First-principles data

At the vdW-DF-cx level, Al substituting for Te (site 3 of 5) in In7Te10 [R32] (1 in 20) shows a calculated maximum gap around the Fermi energy of 0.295 eV and a calculated energy gap between occupied and unoccupied states of 0.295 eV.
At the SevenNet-l3i5 (machine-learned potential) level, Sc2ZrTi3Mn2P4 [Cm] shows a transverse acoustic velocity vT in polycrystalline form of 3.307 km s⁻¹ and a Debye temperature from elastic wave velocities of 443.5 K.
At the r²SCAN level, the (110) surface of LaZnAl [Pnma] (7.9 Å film) shows a calculated E_gap of 0.00 eV.
At the BLYP level, a neutral N interstitial in HfN [P63/mmc] (36-atom cell) shows a mean density of states in a window of roughly ±0.4 eV centred on EF of 0.230 states/eV per atom.
At the HISS level, NaNi2In2 [P-1] shows a calculated E_gap of 0.00 eV.
According to vdW-DF3-opt1, Hf2FeSi2 [C2/m] has a mean density of states in a window of roughly ±0.4 eV centred on EF of 0.567 states/eV per atom.
According to r2SCAN+SOC, neutral P on the As site in Y4AsP2 [P2_1/m] (28-atom supercell, referenced to the pure elements) (remark: doubtful: it includes the strain energy of another functional's geometry) has a defect formation energy of 0.10 eV.
According to PBEsol, HfIrCoAl(110) surface [F-43m] (8.7-Å-thick slab) has a calculated E_gap of 0.00 eV.
At the r²SCAN level, a neutral vacancy on the N sublattice (3-fold site) in LiSr2Fe2N3 [C2/c] (cell size N_atoms = 32) shows a mean density of states in a window of roughly ±0.4 eV centred on EF of 0.166 states/eV per atom, a spin polarization around the Fermi energy of 6.25 %, a net magnetic moment of the simulation cell (spin only) of 0.988 Bohr magnetons and a largest atomic spin magnetic moment of 2.489 Bohr magnetons.
At the r²SCAN level, Cd substituting for In in Cu6InO8 [Fm-3m] (1 in 4) shows a mean density of states in a window of roughly ±0.4 eV centred on EF of 0.439 states/eV per atom.
According to vdW-DF-cx, IrPdCoNiSi2 [Pmm2] has a V/N of 12.4 Å^3/atom.
At the BEEF-vdW level, a neutral vacancy on the Ni sublattice (site 1 of 2) in FePdNi6 [P-6m2] (24-atom supercell, referenced to the pure elements) (remark: doubtful: it includes the strain energy of another functional's geometry) shows a defect formation energy of 0.91 eV.
According to HISS, a neutral vacancy on the N sublattice (site 3 of 5) in Hf8CN7 [P2/m] (cell size N_atoms = 32) has a mean density of states in a window of roughly ±0.4 eV centred on EF of 0.195 states/eV per atom.
At the r²SCAN level, a neutral C interstitial defect in ZrPd14Au [P4/mmm] (cell size N_atoms = 32) shows a max. displacement of host atoms of 0.093 Å.
At the HSE06 level, Ti2MoPd(110) surface [Fm-3m] (8.8-Å-thick slab) shows a calculated E_gap of 0.00 eV.
According to PET-OMat-S (machine-learned potential), YB2C(010) surface [Pbam] (6.8-Å-thick slab) has a specific surface energy of 2.12 J/m2.
According to r2SCAN+D3(BJ), a neutral vacancy on the Mo sublattice (site 1 of 2) in La3MoO6 [R-3] (40-atom supercell, referenced to the pure elements) (remark: not the ground state; doubtful: it includes the strain energy of another functional's geometry) has a defect formation energy of 0.79 eV.
According to r²SCAN, InGaAlSb3 [P3m1] has a calculated energy gap between occupied and unoccupied states of 0.148 eV.
At the HISS level, MgLaSn(100) surface [P4/nmm] (18.4-Å-thick slab) shows a mean density of states in a window of roughly ±0.2 eV centred on EF of 0.617 states/eV per atom.
According to r²SCAN, substitutional Ta on the Fe site (next to 8 Fe) in triiron aluminide (Fe3Al) [Fm-3m] (1 of 24 replaced) has a substitution energy E_sub of 0.36 eV.
At the HSE06 level, Zn2In3(100) surface [P4/mbm] (3.6-Å-thick slab) (remark: doubtful: it includes the strain energy of another functional's geometry) shows a specific surface energy of 0.58 J/m2.
At the r²SCAN level, Ti2NbAl3(11-20) surface [P-3m1] (6.8-Å-thick slab) shows a calculated E_gap of 0.00 eV.
According to LDA, ZrTiN2 [I41/amd] has a mean density of states in a window of roughly ±0.4 eV centred on EF of 0.426 states/eV per atom.
At the HSEsol level, MoIr2(100) surface [Pnma] (9.5-Å-thick slab) shows a mean density of states in a window of roughly ±0.2 eV centred on EF of 0.567 states/eV per atom.